Computed values

a-SiO2 with 4.1 surface OH sites per nm², band of the O-H stretch of OH bonded to Hf (the lower in wavenumber of 2 such; one mode per cell) at the reacting site before the step O-H* + O-Hf(OH)3* → (O)2Hf(OH)2* + H2O (earlier: HfCl4 binds at O-H and loses Cl as HCl, then H2O replaces the grafted group's Cl with OH, releasing HCl (three times)), simulation cell of 1.5 nm² / DFT (PBEsol) (remark: not checked against measurements; one small patch, and a learned potential made the glass) / integrated IR absorption intensity per cell, polarised along the surface normal 33 km/mol
uncovered (0001) face of ruthenium, band of the symmetric C-H stretch of CH3 bonded to three Ru (one mode per cell) at the reacting site after the step SiMe3* → SiMe2* + Me* (earlier: SiMe3(NMe2) dissociates at its bond to NMe2), simulation cell of 1.0 nm² / DFT (PBEsol) (remark: not checked against measurements; the product may have lower forms) / integrated IR absorption intensity per cell, polarised along the surface normal 0.1 km/mol
hydroxylated monoclinic HfO2(-111), with 2.3 terminal OH and 2.3 bridging OH per nm², band of the rock of CH3 bonded to In (the higher in wavenumber of 2 such; 2 modes per cell) at the reacting site after the step O-H* + InMe3 → O-InMe2* + CH4, 1.3 nm² cell / DFT (PBEsol) (remark: not checked against measurements; another conformer than in r2SCAN+rVV10; noisy force constants; the product may have lower forms; rough, from few k-points) / IR intensity per cell summed over both in-plane directions 65 km/mol
β-Si3N4(0001) with NH2 and NH coverages of 6.0 and 6.0 nm⁻², band of the rock of CH3 bonded to N (mixed with the antisymmetric N-C stretch of CH3 bonded to N; the 2nd highest in wavenumber of 3 such; 2 modes per cell) at the reacting site after the step N-H* + HfCp(NMe2)3 → N-Hf(C5H5)(NMe2)2* + HNMe2, simulation cell of 1.5 nm² / DFT (PBEsol) (remark: not checked against measurements; the product may have lower forms; rough, from few k-points) / IR intensity per cell summed over both in-plane directions 4.9 km/mol
hydroxylated α-Al2O3(1-102) with terminal and bridging OH densities of 4.1 and 4.1 nm⁻², band of the Si-O stretch of O bonded to Al and Si (mixed with the Al-O stretch of O bonded to Al and Si; one mode per cell) at the reacting site after the step O-H* + SiMe3(NMe2) → O-SiMe3* + HNMe2, simulation cell of 1.2 nm² / DFT (PBEsol) (remark: not checked against measurements; the product may have lower forms; rough, from few k-points) / IR intensity per cell summed over both in-plane directions 58 km/mol
clean Si(001)-2×1, with its top two layers of Ge, band of the wag of AsH2 bonded to Ge (one mode per cell) at the reacting site after the step AsH3(g) → AsH2* + H* (at the two atoms of one dimer (bare Ge and bare Ge)), simulation cell of 2.4 nm² / DFT (PBEsol) (remark: not checked against measurements; the product may have lower forms) / integrated IR absorption intensity per cell, polarised along the surface normal 2.2 km/mol
hydroxylated (111) facet of bixbyite-structured Y2O3 with 3.1 bridged OH groups/nm², band of the Y-O stretch of O bonded to Mo and Y (mixed with the Mo-Cl stretch of Cl bonded to Mo; one mode per cell) at the reacting site after the step O-H* + MoO2Cl2 → O-MoO2Cl* + HCl, simulation cell of 1.9 nm² / rev-vdW-DF2 (remark: not checked against measurements; the product may have lower forms) / integrated IR absorption intensity per cell, polarised along the surface normal 6.2 km/mol
uncovered (110) face of molybdenum, band of the rock of CH3 bonded to N (the highest in wavenumber of 4 such; one mode per cell) at the reacting site before the step NMe2* → NMe* + CH3* (earlier: NMe2 is adsorbed alone), simulation cell of 1.1 nm² / DFT (PBEsol) (remark: not checked against measurements) / integrated IR absorption intensity per cell, polarised along the surface normal 5.9 km/mol
uncovered (110) face of tungsten, band of the S-C stretch of CH2 bonded to C and S (one mode per cell) at the reacting site after the step EtSH → SEt* + H* (EtSH dissociates at a bond to H), simulation cell of 1.1 nm² / rev-vdW-DF2 (remark: not checked against measurements; the product may have lower forms) / integrated IR absorption intensity per cell, polarised along the surface normal 0.3 km/mol
a-InGaZnO4 with 6.9 surface OH sites per nm², band of the rock of CH3 bonded to C (mixed with the C-C stretch of CH3 bonded to C; the 3rd highest in wavenumber of 3 such; 2 modes per cell) at the reacting site after the step O-AlMe(OiPr)* + H2O → O-Al(OH)(OiPr)* + CH4 (earlier: AlMe2(OiPr) monomer binds at O-H and loses Me as CH4), simulation cell of 1.2 nm² / rev-vdW-DF2 (remark: not checked against measurements; one small patch, and a learned potential made the glass; the product may have lower forms) / integrated IR absorption intensity per cell, polarised along the surface normal 1.4 km/mol
bare GaN(10-10), band of the antisymmetric N-C stretch of CH3 bonded to N (mixed with the rock of CH3 bonded to N; the higher in wavenumber of 2 such; 2 modes per cell) at the reacting site after the step Hf(NMe2)4 → Hf(NMe2)3* + NMe2*, simulation cell of 1.0 nm² / DFT (PBEsol) (remark: not checked against measurements; the product may have lower forms) / integrated IR absorption intensity per cell, polarised along the surface normal 0.4 km/mol
otherwise H-covered Ge(110), band of the Ge-H stretch of GeH bonded to three Ge (2 modes per cell) at the reacting site after the step B2H6(g) → BH3* + BH3(g) (at two bonded surface atoms (bare Ge and bare Ge)), 1.4 nm² cell / rev-vdW-DF2 (remark: not checked against measurements; the product may have lower forms) / integrated IR absorption intensity per cell, polarised along the surface normal 20 km/mol
Si0.5Ge0.5(100), dimers OH-terminated on Si and H-terminated on Ge, alternating sides along the row, band of the Si-O stretch of O bonded to Hf and Si (mixed with the Hf-O stretch of O bonded to Hf and Si; one mode per cell) at the reacting site after the step O-H* + HfCl4 → O-HfCl3* + HCl, simulation cell of 1.2 nm² / r2SCAN+rVV10 (remark: not checked against measurements; one random arrangement of the alloy; the product may have lower forms) / integrated IR absorption intensity per cell, polarised along the surface normal 300 km/mol
uncovered (111) face of rhodium, band of the skeletal bend at CH bonded to two C and Rh (mixed with the skeletal bend at Rh bonded to two C and 9 Rh; bend of CH bonded to two C and Rh; the highest in wavenumber of 3 such; one mode per cell) at the reacting site after the step RuCp2 → Ru(C5H5)* + C5H5*, simulation cell of 1.0 nm² / r2SCAN+rVV10 (remark: not checked against measurements; the product may have lower forms) / integrated IR absorption intensity per cell, polarised along the surface normal 0.0 km/mol